DFT (r2SCAN) predicts that PtAl2 (Fm-3m) (fluorite structure, (110)[1-10] shear, other stress components relaxed) (remark: past the first instability in r2SCAN) has a bond length d of the most stretched Al–Al pair at a shear strain of 35% of 3.575 Å, a bond length d of the most stretched Al–Al pair at a shear strain of 38.5% of 3.635 Å, a bond length d of the most stretched Al–Al pair at a shear strain of 42% of 3.688 Å and a bond length d of the most stretched Al–Al pair at a shear strain of 42.9% of 3.693 Å.
DFT (r2SCAN) predicts that Ti2AlN (P63/mmc) (MAX phase, shear on the (10-10) plane in the [-12-10] direction, all other stress components relaxed) has a bond length d of the most stretched Al–Al pair at a shear strain of 17.5% of 3.267 Å, a bond length d of the most stretched Al–Al pair at a shear strain of 21% of 3.334 Å, a bond length d of the most stretched Al–Al pair at a shear strain of 24.5% of 3.400 Å, a bond length d of the most stretched Al–Al pair at a shear strain of 26.2% of 3.432 Å and a bond length d of the most stretched Al–Al pair at a shear strain of 28% of 3.463 Å.